Computed values

When GaPO3Se [P1] is calculated with r2SCAN shifted to the HSE06 gap, the refractive index at 589 nm (at 27° from b) is 1.71, the refractive index at 589 nm (at 4° from a) is 1.83 and the refractive index at 589 nm (nearly perpendicular to the ab plane) is 2.00.

We ran r2SCAN+U shifted to the HSE06 gap on K2UI5 [Pnma, no. 62] and found that its refractive index at 589 nm (along a) is 2.03, its refractive index at 589 nm (along b) is 2.06 and its refractive index at 589 nm (along c) is 2.07.